Q: What does DD-PBE0 on HSE06 geometries give for a pair made of an Al-for-Hf substitution and a F-for-O substitution in hafnia (Pca21) (charge +1, spin 1/2, on the O site with 3 Hf at a mean 2.10 Å, about C1 symmetry, nucleus: Hf with 7 O at 2.01 to 2.30 Å, 2.3 Å from the atom with the most spin) (remark: a lower, rearranged state exists; the electron may be partly the host's own; the isotropic part lacks core polarization)?
A: The Hf-177 isotropic HFCC is -8.58 MHz and the ¹⁷⁷Hf anisotropic hyperfine parameter b (A∥ = a + 2b) is -0.21 MHz.